Simulation summary

* Pd2CuAl3 (P-3m1), (11-20) surface, 4.3 Å film: EAM (force field) γ_surf 1.17 J m⁻²
* Y3Zn2Si4 (C2/m), (010) face, slab thickness = 8.1 Å: PET-OMat-S (machine-learned potential) γ_surf 1.15 J m⁻²
* CaMg4Ag2 (P42/mnm), (001) face, slab thickness = 9.1 Å: LDA (remark: doubtful: it includes the strain energy of another functional's geometry) γ_surf 1.03 J m⁻²
* Mg4AgGa5 (P4/mmm), (110) face, slab thickness = 6.3 Å: r²SCAN+SOC (remark: doubtful: it includes the strain energy of another functional's geometry) γ_surf 0.76 J m⁻²
* SC16 GaAs (Pa-3), (001) surface, 3.5 Å film: MS2 (remark: doubtful: it includes the strain energy of another functional's geometry) γ_surf 0.39 J m⁻² [observed: GaAs (zinc-blende, F-43m): surface energy 0.86 J/m² ((110) face)]
* NbAu2 (I4/mmm), (001) face, slab thickness = 6.0 Å: r²SCAN γ_surf 1.22 J m⁻²
* Rh5Pt4 (I4/mmm), (001) face, slab thickness = 3.8 Å: r²SCAN γ_surf 2.38 J m⁻²
* PtAu4Ag4 (I4/mmm), (001) face, slab thickness = 8.2 Å: PET-OMAD-S (machine-learned potential) γ_surf 1.25 J m⁻²
* CaLaPTe (R3m), (11-20) face, slab thickness = 19.5 Å: HSE06 γ_surf 0.91 J m⁻²
* HfW2RuO8 (Cmm2), (010) face, slab thickness = 3.4 Å: HSE06 (remark: doubtful: it includes the strain energy of another functional's geometry) γ_surf 0.95 J m⁻²
* ZrV4Ru5 (P4/mmm), (110) face, slab thickness = 6.3 Å: GAM (remark: doubtful: it includes the strain energy of another functional's geometry) γ_surf 2.71 J m⁻²
* Hf4Fe (I4/m), (100) face, slab thickness = 3.8 Å: r²SCAN γ_surf 2.08 J m⁻²
* Cs2Ga2As2O (C2/m), (110) surface, 11.4 Å film: HSE06 γ_surf 0.30 J m⁻²
* IrGaGe2 (Cmcm), (110) face, slab thickness = 10.7 Å: vdW-DF3-opt2 (remark: doubtful: it includes the strain energy of another functional's geometry) γ_surf 1.33 J m⁻²
* InSn (I41/amd), (110) surface, 3.4 Å film: HSE06 (remark: doubtful: it includes the strain energy of another functional's geometry) γ_surf 0.52 J m⁻²
* Pb2SnSeTe2 (P3m1), (11-20) face, slab thickness = 6.7 Å: r²SCAN γ_surf 0.38 J m⁻²